Calculated properties

near-interface V_O for SiO2 on the polar c-plane faces of 4H-SiC, 3.5 Å into the amorphous SiO2 from interface 1, the Si face, (0001), of 4H-SiC against SiO2, total charge 0, reaction: Si-Si + NH3 → Si-NH2 + H-Si; HISS (remark: one path at one site in one model; the bonds that change differ from those named; more than one step, with one saddle converged; not checked against measurements); energy of the transition state relative to the neutral site alone and NH3 in the gas: 3.37 eV
Hf(CH3O)3I + HI → Hf(CH3O)2I2 + CH3OH (gas-phase protonolysis); transition-state theory with Eckart tunneling on PW6B95-D3(BJ)//ωB97X-D3(BJ) (remark: the same calculation in ωB97M-V missed its lab check on rates); log10 of the rate constant in cm³ molecule⁻¹ s⁻¹ (100 °C, high-pressure limit): -14.3; log10 of the rate constant in cm³ molecule⁻¹ s⁻¹ (200 °C, high-pressure limit): -14.2; log10 of the rate constant in cm³ molecule⁻¹ s⁻¹ (300 °C, high-pressure limit): -14.1; log10 of the rate constant in cm³ molecule⁻¹ s⁻¹ (400 °C, high-pressure limit): -14.0
(0001)-oriented β-Si3N4 with 6.0 NH2 and 6.0 NH surface species per nm², gain peak (mostly the antisymmetric C-H stretch of CH2 bonded to two C) in the infrared difference spectrum (after less before, reacting groups only, field normal to the surface, 20 cm-1 line width) of the step Ru(chd)(CO)3 → Ru(chd)(CO)2* + CO (chd = 1,3-cyclohexadiene), 1.5 nm² surface cell; r2SCAN+rVV10 (remark: not checked against measurements; the product may have lower forms); infrared intensity gained (per cell, as that of one line of the same height): 13 km/mol
O-vacancy defect near the interface of an amorphous SiO2 film on amorphous InGaZnO4, distance from interface 2 into the amorphous InGaZnO4: 0.7 Å; TASK (remark: one site in one model; one charge is only metastable; the glass itself may hold the carrier; includes a wider rearrangement of the stack; the same calculation in HSE06 missed its lab check); transition level above valence band of amorphous InGaZnO4 (0/-2): 3.32 eV; transition level above valence band of amorphous InGaZnO4 (-1/-2): 3.44 eV
bare amorphous InGaZnO4, C atom (bonded to H and 2 C, and to Zn of the surface; one of 2 alike) of adsorbed InCp (with a ligand detached from its metal), coverage 0.86 per nm²; HSE06 ΔSCF on r2SCAN+rVV10 geometries (remark: not checked against measurements; one small patch, and a learned potential made the glass; partly dissociated, with a bond stretched by over 18%); core-level C 1s binding-energy shift (relative to C bonded to H, 2 C and In in gaseous InCp): 0.11 eV
reaction Ru(CH3)Cp(CO)2* → Ru(CH3)Cp(CO)* + CO* on Ru(0001) precovered with 10.1 H per nm², supercell area of 1.59 nm²; harmonic transition-state theory on r2SCAN+rVV10//rev-vdW-DF2 (remark: the same calculation in rev-vdW-DF2 missed its lab check on clean surfaces' barriers; the search may have missed a lower arrangement of the layer; may be too fast, as any rise to the separated fragments isn't counted); log10 of the forward rate constant in s⁻¹ (200 °C): 10.4; log10 of the forward rate constant in s⁻¹ (300 °C): 10.9; log10 of the forward rate constant in s⁻¹ (400 °C): 11.2; log10 of the reaction probability per collision from the gas (300 °C, if the layer doesn't block it): 0.0
amorphous multicomponent oxide with In, Ga and Zn cations in a mole ratio of 5:1:6, Zn atom (bonded to 5 O; 3.86 Å from the defect) at an O vacancy (charge 0; the missing O was bonded to 3 In and 1 Zn; nearest metals Zn at 1.6 Å, In at 2.1 Å, In at 2.3 Å, In at 2.8 Å and In at 2.9 Å); HSE06 on r2SCAN geometries (remark: such values missed their lab check; a learned potential made the glass); quadrupole coupling C_Q of ⁶⁷Zn: 30.4 MHz
the reaction Mo((CH3)3CN)2(N(CH3)2)2* → Mo(CH3C(CH2)(CH3)N)((CH3)3CN)(N(CH3)2)2* + H* on Mo(321) precovered with 7.8 O per nm², 1.67 nm² cell; harmonic transition-state theory on RPBE//rev-vdW-DF2 (remark: the layer rearranges into a higher form than its reference, and a lower one may exist; may be too fast, as any rise to the separated fragments isn't counted); log10 of the reaction probability per collision from the gas (300 °C, if the layer doesn't block it): -31.4
the reaction NiCp(NO)(g) + 1/2 Si2Cl6(g) + 9/2 H2(g) → NiSi(s) + CpH(g) + 3 HCl(g) + NH3(g) + H2O(g); CCSD(T) with measured sublimation enthalpies and rev-vdW-DF2's formation energy of the solid; reaction enthalpy at 298 K: -2.12 eV
a single Mn adatom on monolayer 1T-HfS2, unreacted with the surface; r2SCAN+rVV10 (remark: this method missed its lab check); binding energy against the free atom (positive if bound): 2.40 eV
diffusion of the interstitial F along the (211) twin boundary in θ-CuAl2; RPBE (remark: not checked against measurements); migration barrier (along [01-1]): 1.28 eV; migration barrier (in the plane, perpendicular to [01-1]): 1.28 eV; migration barrier in the easiest direction minus the bulk's: 1.01 eV; migration barrier in the easiest direction minus the bulk's, plus the segregation energy: 0.63 eV
C_Ti defect 0.4 Å beneath the Si/Ti-terminated (210) surface of TiSi, axes b < c < a, C relaxes off the site; r2SCAN+rVV10 on rescaled rev-vdW-DF2 geometries (remark: the same calculation in rev-vdW-DF2 missed its lab check on pure metals); substitution energy (C taken from gaseous CH4 minus 2 H2, Ti returned to solid Ti): 4.72 eV; segregation energy (from the like site 5.1 Å deep, negative if this site is favored): -1.33 eV
baddeleyite (zirconium(IV) oxide), O_i-Hf_Zr pair, charge +1, spin 1/2, about C1 symmetry, nucleus: O with 1 O at 1.37 Å, 2 Zr at 2.19 to 2.30 Å and 1 Hf at 2.36 Å, 1.37 Å from the atom with the most spin; DD-PBE0 on HSE06 geometries (remark: this charge is never the stable one); isotropic ¹⁷O hyperfine coupling a: -17.5 MHz; axial ¹⁷O hyperfine coupling b (A∥ = a + 2b): -32.7 MHz; quadrupole coupling eQVzz/h of ¹⁷O: -15.4 MHz; net spin on the atom (in its Voronoi cell): 0.164 electrons
slab model of the orthorhombic Pca21 Hf0.5Zr0.5O2 (101) surface (free-standing, 8 cation layers), each surface takes up 3 O as peroxide per 37 Å² cell, polar direction c, Hf and Zr ordered in alternate layers; LDA on r2SCAN+rVV10 geometries (remark: not checked against measurements; includes the effect of the field from its faces' net charge); excess energy per surface area (mean of both faces, relative to the crystal and free O2 at 0 K): 1.939 J/m²; energy relative to the bulk monoclinic (P21/c) phase and free O2 at 0 K: 600.1 meV per cation
alpha-quartz silicon(IV) oxide (space group P3221), Mg_Si-Al_Si pair, ground-state structure at each charge state q; DD-r2SCAN (remark: the pair may not be bound; the supercell may bias an open shell's anisotropy; not checked against measurements); slope of the formation energy with tensile biaxial strain in the (001) plane (charge -2, Fermi level at the valence band top): -126 meV/%; slope of the formation energy with tensile strain under uniaxial stress along [100] (charge -2, Fermi level at the valence band top, minimum over orientations): -81 meV/%; slope of the formation energy with tensile strain under uniaxial stress along [100] (charge -2, Fermi level at the valence band top, maximum over orientations): -25 meV/%
pristine GaN(10-10), ordered monolayer of the phosphonic acid C11H23O3P (R-PO(OH)2 → RPO3H* + H*, R = undec-10-enyl, H* on a surface anion); optB88-vdW on rev-vdW-DF2 geometries (remark: this kind of calculation missed its lab check; at one density or more, protons moved, so the layer isn't quite the equation's product); packing density with the lowest energy per molecule (out of 2.43, 3.04 and 4.06): 2.43 molecules/nm²
corundum (aluminum(III) oxide), Vac_Al-Ga_Al pair, charge -2, spin 1/2, about C1 symmetry, nucleus: Al with 6 O at 1.86 to 1.94 Å, 1.89 Å from the atom with the most spin; PBEsol on HSE06 geometries (remark: the isotropic part lacks core polarization); isotropic ²⁷Al hyperfine coupling a: -15.4 MHz; axial ²⁷Al hyperfine coupling b (A∥ = a + 2b): 0.74 MHz
zinc-blende CdTe (space group F-43m), Ag on Cd's site next to P on Te's site, charge +2, Cs symmetry, local vibrational mode: the highest of 4, mainly a stretch of Ag-P; PBEsol at r2SCAN's lattice (remark: the structure may be metastable in r2SCAN); harmonic wavenumber (64-site cell, one k-point): 327 cm-1
aqueous cleavage of the Si-O bond of Si(CH=CH2)(CH3)2-OSiH3 (a cluster model of a silylated oxide or low-k film) by HF2⁻, microsolvated by 3 extra waters, 1 mol/L etchant, associative route; PBE0-D3(BJ)/SMD//B3LYP-D4 (remark: this method missed its lab check); Gibbs energy of the reactant complex relative to the separated reactants (25 °C): 27.6 kJ/mol; Gibbs energy of the first transition state relative to the separated reactants (Si-F forms and 2 H transfers, 25 °C): 84.0 kJ/mol; Gibbs energy of the intermediate relative to the separated reactants (adduct, 25 °C): 75.7 kJ/mol; Gibbs energy of the second transition state relative to the separated reactants (Si-O breaks and H transfer, 25 °C): 78.8 kJ/mol; Gibbs energy of the product complex relative to the separated reactants (25 °C): 29.3 kJ/mol
YAG (Y3Al5O12) (space group Ia-3d), Nb on Y's site; r2SCAN; distance from the Nb atom to its nearest neighbour, O (charge -1): 2.33 Å; displacement of the Nb atom from the lattice site (charge -1): 0.00 Å
amorphous GeSe2, reaction Ge-Se + H2O → Ge-OH + H-Se of one molecule with one Ge-Se bond, at one 2.4 Å bond picked as typical, with the attacked Ge bonded to 4 Se, and the leaving Se to 2 Ge at an angle of 101° to the bond, in the product; r2SCAN+rVV10 (remark: a learned potential made the glass); distance from the attacked Ge to the leaving Se: 4.22 Å; distance from the attacked Ge to the molecule's O: 1.79 Å; distance from the molecule's O to the transferred H: 3.57 Å; distance from the leaving Se to the transferred H: 1.48 Å
atomic H adsorbate on Al-terminated RuAl(100) with a preadsorbed H density of 16.1 per nm², supercell area of 1.61 nm²; rev-vdW-DF2 (remark: the layer rearranges into a higher form than its reference, and a lower one may exist); shortest bond from adsorbate H to surface Ru: 1.67 Å
gaseous TaCl5(NMe3), name: pentachloro(trimethylamine)tantalum; G0W0@ωB97X-D3(BJ)//ωB97X-D3(BJ) (remark: not checked against measurements); binding energy of occupied level 13 (counted from the highest, with levels of like energy grouped): 14.4 eV; binding energy of occupied level 14 (counted from the highest, with levels of like energy grouped): 15.1 eV; binding energy of occupied level 15 (counted from the highest, with levels of like energy grouped): 16.9 eV; binding energy of occupied level 16 (counted from the highest, with levels of like energy grouped): 17.6 eV; binding energy of occupied level 17 (counted from the highest, with levels of like energy grouped): 21.0 eV; binding energy of occupied level 18 (counted from the highest, with levels of like energy grouped): 23.8 eV
tetragonal SrTiO3(001) with TiO2 termination, initially bare, after uptake of 9.9 HF/nm², removal of one surface atom as SrF2(g), 1.21 nm² supercell; RPBE//r2SCAN+rVV10 (remark: not checked against measurements; a rebuilt layer, which a real surface needn't reach; an upper bound); removal energy (at the easiest site found, with any ligands taken from the surface): 3.53 eV